Formula, System, Method, Remark, Result
interstitial F in amorphous In-Ga-Zn oxide (In:Ga:Zn = 1:1:2), "at a site where it rests at charge -1 as a fluoride ion, with F bonded to Zn at 2.19 Å, In at 2.24 Å, In at 2.24 Å, Fermi level at the conduction band minimum, against ½F2", r2SCAN, a learned potential made the glass; not checked against measurements; one site in one model, ΔEf (charge -1) -3.24 eV
Cl_O defect in a-In-Zn-O (In/Zn = 2/1), "at an O site originally bonded to Zn at 1.87 Å, In at 2.04 Å, Zn at 2.05 Å, Fermi level at the conduction band minimum, against ½Cl2 and ½O2", r2SCAN, a learned potential made the glass; not checked against measurements; one site in one model; in a larger cell the conduction band may take its electrons, ΔEf (charge -1) 2.36 eV
Cu(111) with adsorbed cyclo-C(O)CH2CHCHCHCH2CH2CH, -, rev-vdW-DF2, this method missed its lab check, "formation energy referenced to gas-phase H2O, CH4 and H2 8.64 eV"
SiIOH(ads) on Mo5Si3(110) with Si termination, -, RPBE//rev-vdW-DF2, the same calculation in rev-vdW-DF2 missed its lab check, "formation energy (gas-phase reference states: H2O, SiH4, HI, H2) -1.79 eV"